Simulation summary

alpha-Cr (111) surface, 6.5 Å thick by r²SCAN+rVV10 → electronic density of states near the Fermi level (within about 0.2 eV) 1.269 states/eV per atom
La3Mg [Pm-3m] by GGA-PBE → electronic density of states near the Fermi level (within about 0.2 eV) 1.287 states/eV per atom
SnGeSe4 [P2/m] by GGA-PBE (remark: doubtful) → electronic density of states near the Fermi level (within about 0.2 eV) 0.133 states/eV per atom
TiOBr [Pmmn] by LDA → electronic density of states near the Fermi level (within about 0.2 eV) 0.524 states/eV per atom
PtSeTe [P3m1], isolated sheet, 2-layer by r²SCAN → electronic density of states near the Fermi level (within about 0.2 eV) 0.209 states/eV per atom
NbS2 [P63/mmc], isolated sheet, 4-layer by LDA → electronic density of states near the Fermi level (within about 0.2 eV) 0.845 states/eV per atom
Mn [Fm-3m], (001) surface, 3.5 Å film by GGA-PBEsol (remark: doubtful) → electronic density of states near the Fermi level (within about 0.2 eV) 1.662 states/eV per atom
ordered LiMg0.5Cd0.5 (110) surface [Fm-3m], 9.5 Å thick by GGA-PBE (remark: doubtful) → electronic density of states near the Fermi level (within about 0.2 eV) 0.458 states/eV per atom
RuRh [R-3m], (11-20) surface, 8.0 Å film by PW91 → electronic density of states near the Fermi level (within about 0.2 eV) 1.448 states/eV per atom
Ti2CN [R-3m], (10-10) surface, 5.2 Å film by optB86b-vdW → electronic density of states near the Fermi level (within about 0.2 eV) 0.673 states/eV per atom
PdAu2 [I4/mmm] by r²SCAN (remark: doubtful) → electronic density of states near the Fermi level (within about 0.2 eV) 0.347 states/eV per atom
ordered Hf0.5Zr0.5N (110) surface [P4/mmm], 6.8 Å thick by WC → electronic density of states near the Fermi level (within about 0.2 eV) 0.345 states/eV per atom